Simulation summary

compound  case  method  remark  minimum energy thermochemically required for the reaction at 0 K [eV]
gas-phase dissociative electron attachment e⁻ + Rh(PMe3) → Rh⁻ + PMe3  -  CCSD(T)//ωB97X-D3(BJ)  not checked against measurements; an atom's spin-orbit lowering may be too small  1.13
gas-phase dissociative ionization e⁻ + ZnMe(StBu) → Zn(StBu)⁺ + CH3 + 2 e⁻  -  PBE0-D3(BJ)//ωB97X-D3(BJ)  not checked against measurements  10.51
gas-phase dissociative electron attachment e⁻ + SiH3(SMe) → SiH2(SMe)⁻ + H  -  PBE0-D3(BJ)//ωB97X-D3(BJ)  not checked against measurements  2.02
dissociative electron attachment to gas-phase PO2Cl yielding PO2⁻ + Cl  -  B2GP-PLYP-D3(BJ)//ωB97X-D3(BJ)  not checked against measurements  0.06
dissociative electron attachment to gas-phase MoHF5 yielding MoF5⁻ + H  -  r2SCAN-D4//ωB97X-D3(BJ)  not checked against measurements  -1.49
NH2⁻ + BF2 fragmentation channel in DEA to gaseous BF2(NH2)  -  r2SCAN-D4//ωB97X-D3(BJ)  not checked against measurements  5.00
gas-phase dissociative ionization e⁻ + BMeBr2 → BBr2⁺ + CH3 + 2 e⁻  -  r2SCAN-D4//ωB97X-D3(BJ)  not checked against measurements  11.36
the gas-phase dissociative ionization e⁻ + NbO(OH)2 → Nb(OH)2⁺ + O + 2 e⁻  -  B2GP-PLYP-D3(BJ)//ωB97X-D3(BJ)  not checked against measurements  14.46
gas-phase dissociative electron attachment e⁻ + NEt → CH3CHN⁻ + H  parent molecule: ethylnitrene  ωB97M-V//ωB97X-D3(BJ)  not checked against measurements  0.70
the gas-phase dissociative electron attachment e⁻ + TaF3Cl2 → TaF3Cl⁻ + Cl  -  ωB97M-V//ωB97X-D3(BJ)  not checked against measurements  2.11
gas-phase dissociative electron attachment e⁻ + HNEt2 → CH3CHNHCH2CH3 + H⁻  parent molecule: diethylamine  PBE0-D3(BJ)//ωB97X-D3(BJ)  not checked against measurements  3.09
free-electron attachment to vapor-phase ClNO2 releasing one oxygen atom and leaving ClNO⁻ as a loosely bound adduct of its fragments  -  r2SCAN-D4//ωB97X-D3(BJ)  not checked against measurements  1.27
the gas-phase ion-pair formation e⁻ + PH(tBu) → PH⁻ + tBu⁺ + e⁻  -  r2SCAN-D4//ωB97X-D3(BJ)  not checked against measurements  8.15
electron-attachment-induced cleavage of vapor-phase NFCl2 into neutral NFCl and the atomic chlorine anion  -  ωB97M-V//ωB97X-D3(BJ)  not checked against measurements  -2.07
gas-phase dissociative electron attachment e⁻ + MoCl5(OMe2) → MoCl4(OMe2)⁻ + Cl  -  PBE0-D3(BJ)//ωB97X-D3(BJ)  not checked against measurements  -0.80
the gas-phase dissociative ionization e⁻ + HfCl3(NSi2H6) → HfCl2(NSi2H6)⁺ (rearranged) + Cl + 2 e⁻  -  r2SCAN-D4//ωB97X-D3(BJ)  not checked against measurements  11.58
the gas-phase dissociative electron attachment e⁻ + HfCp2Me2 → HfCpMe2⁻ + Cp  -  B2GP-PLYP-D3(BJ)//ωB97X-D3(BJ)  not checked against measurements  4.30
the gas-phase dissociative electron attachment e⁻ + GeH(NMe2) → Ge(NMe2)⁻ + H  -  ωB97M-V//ωB97X-D3(BJ)  not checked against measurements; a ground state's spin is unsure  2.68
the gas-phase dissociative electron attachment e⁻ + SiH2Br → SiH2⁻ + Br  -  ωB97M-V//ωB97X-D3(BJ)  not checked against measurements  1.86
gas-phase dissociative electron attachment e⁻ + Ru(allyl)Br(CO)3 → RuBr(CO)3 + allyl⁻  -  ωB97M-V//ωB97X-D3(BJ)  not checked against measurements  2.05
gas-phase dissociative ionization e⁻ + SiF3(NEt2) → SiF2(NEt2) + F⁺ + 2 e⁻  -  r2SCAN-D4//ωB97X-D3(BJ)  not checked against measurements  24.33
gas-phase dissociative ionization e⁻ + GaMeCl2 → GaCl2⁺ + CH3 + 2 e⁻  -  r2SCAN-D4//ωB97X-D3(BJ)  not checked against measurements  11.24
gas-phase dissociative ionization e⁻ + B(vinyl)2 → B(vinyl)⁺ + C2H3 + 2 e⁻  -  B2GP-PLYP-D3(BJ)//ωB97X-D3(BJ)  not checked against measurements; spin-contaminated  12.43
the gas-phase dissociative electron attachment e⁻ + CoF2 → CoF⁻ + F  -  CCSD(T)//ωB97X-D3(BJ)  not checked against measurements  3.94
gas-phase dissociative electron attachment e⁻ + SiCl4(PMe3) → SiCl3(PMe3) + Cl⁻  -  PBE0-D3(BJ)//ωB97X-D3(BJ)  not checked against measurements  0.56
gas-phase dissociative ionization e⁻ + GeMe2I2 → GeMeI2⁺ + CH3 + 2 e⁻  -  CCSD(T)//ωB97X-D3(BJ)  not checked against measurements  10.40
gas-phase dissociative ionization e⁻ + BCl(NMe2) → B(NMe2)⁺ + Cl + 2 e⁻  -  B2GP-PLYP-D3(BJ)//ωB97X-D3(BJ)  not checked against measurements  11.99
gas-phase dissociative ionization e⁻ + nBu → C2H5 + C2H4⁺ + 2 e⁻  parent molecule: butyl radical  PBE0-D3(BJ)//ωB97X-D3(BJ)  not checked against measurements  11.29
CO⁺ + PtCl + 2e⁻ fragmentation channel of gas-phase PtCl(CO) under electron impact  -  B2GP-PLYP-D3(BJ)//ωB97X-D3(BJ)  not checked against measurements  16.79
gas-phase dissociative electron attachment e⁻ + SiMe(CF3) → SiMe⁻ + CF3  -  ωB97M-V//ωB97X-D3(BJ)  not checked against measurements  2.56
dissociative ionization of gas-phase AlHBr by electron impact to give AlH⁺ + Br + 2e⁻  -  r2SCAN-D4//ωB97X-D3(BJ)  not checked against measurements  11.36
the gas-phase ion-pair formation e⁻ + SiMe3(OEt) → SiMe2(OEt)⁺ + CH3⁻ + e⁻  -  B2GP-PLYP-D3(BJ)//ωB97X-D3(BJ)  not checked against measurements  9.77